| Crystal | System | Theory | Remark | In 3d core-level binding energy shift relative to the In average in the defect-free film [eV] |
|---|---|---|---|---|
| amorphous In-Ga mixed oxide with a molar In-to-Ga ratio of 1:5 | In atom (with a share of the trapped electrons; neighbours O at 2.14, 2.17, 2.21 and 2.22 Å; nearest metal Ga at 2.75 Å; 3.59 Å from the defect) at an O vacancy holding one H (charge -1; as H on metal; the missing O was bonded to 1 In and 2 Ga; nearest metals In at 1.9 Å, Ga at 2.0 Å, Ga at 2.8 Å, Ga at 3.5 Å and Ga at 3.6 Å) | HSE06 ΔSCF on r2SCAN geometries | not checked against measurements; a learned potential made the glass; it may ionize in a larger cell; metals trap two of the electrons, and in HSE06 such forms are almost never as stable as charge +1; without the cell's charged background, about 0.2 eV higher per unit of positive charge | -1.13 |
| amorphous In-Ga mixed oxide with a molar In-to-Ga ratio of 2:1 | In atom (neighbours O at 2.11, 2.17, 2.23, 2.26, 2.38 and 2.61 Å; H at 1.86 Å; nearest metal Ga at 3.00 Å; 1.86 Å from the defect) at an O vacancy with one H 2.6 Å away (charge -1; as H on metal; the missing O was bonded to 2 In and 1 Ga; the metals nearest to the vacant site are In at 1.4 Å, In at 1.9 Å, Ga at 2.2 Å, In at 3.4 Å and In at 3.4 Å) | HSE06 ΔSCF on r2SCAN geometries | not checked against measurements; a learned potential made the glass; metals trap two of the electrons, and in HSE06 such forms are almost never as stable as charge +1; without the cell's charged background, about 0.2 eV higher per unit of positive charge | -0.46 |